Computed values

r²SCAN run on BaSrTi₂O₆ (R3m) finished: average electron effective mass = 0.93 m_e
MS0 run on Rb3Tl2AgO2S (P-4m2) finished: average electron effective mass = 0.67 m_e